Task: estimate the CCSD(T) with measured sublimation enthalpies result for Ru(CO)5(g) → Ru(s) + 5 CO(g).
Answer: reaction enthalpy at 298 K 1.84 eV

Task: estimate the ωB97M-V with measured sublimation enthalpies result for the reaction MoOF4(g) + 5/2 SiH(CH3)3(g) → Mo(s) + 2 SiF(CH3)3(g) + 1/2 SiF4(g) + CO(g) + 5/2 H2(g) + 1/2 CH4(g) (remark: this method missed its lab check).
Answer: reaction enthalpy at 298 K -4.07 eV

Task: estimate the ωB97M(2) with measured sublimation enthalpies result for the reaction IrCl(CO)3(g) → Ir(s) + 1/2 Cl2(g) + 3 CO(g) (remark: the same calculation in ωB97M-V missed its lab check).
Answer: reaction enthalpy at 298 K 2.80 eV

Task: estimate the ωB97M-V with measured sublimation enthalpies result for the reaction Rh(C2H4)2Cp(g) + 9 NH3(g) → Rh(s) + 9 HCN(g) + 31/2 H2(g) (remark: this method missed its lab check).
Answer: reaction enthalpy at 298 K 15.10 eV